Within ωB97X-D3(BJ), the transition state of the gas-phase reaction Hf(CH3O)(MeCp)2(CH3) + Si(O)(OSiH3)2 → Hf(OSi(OSiH3)2(cyclo[C(CH3)CHCHCHCH]))(CH3O)(MeCp)(CH3) (singlet path; second reactant: a molecular model of a silanone, which is an Si=O; surface modeled: silica) is found to have a r_Hf–C (breaking bond) of 2.49 angstrom, a Mayer bond order of the breaking Hf–C bond of 1.15, an interatomic distance R(Hf-O) of the incipient bond of 2.29 angstrom, a Mayer bond order of the incipient Hf···O bond of 0.34, an interatomic distance R(Si-C) of the incipient bond of 3.14 angstrom and a Mayer bond order of the incipient Si···C bond of 0.05. the reactant complex of the gas-phase reaction Hf(N(CH3)2)3Cp + cyclo[NHSiH2NHSiH2] → Hf(NHSiH2NHSiH2(cyclo[CHCHCHCHCH]))(N(CH3)2)3 (singlet; second reactant: a molecular model of a silazane ring of two Si; surface modeled: silicon nitride) was studied in ωB97X-D3(BJ), where its interatomic distance R(Hf-C) for the bond cleaved during the reaction equals 2.51 angstrom, its Mayer bond order of the Hf–C bond broken in the reaction equals 1.75, its interatomic distance R(Si-N) for the bond cleaved during the reaction equals 1.85 angstrom, its Mayer bond order of the Si–N bond broken in the reaction equals 0.76, its Hf–N distance (bond formed in the reaction) equals 2.35 angstrom and its Mayer bond order (MBO) of the Hf–N bond created during the reaction equals 0.48.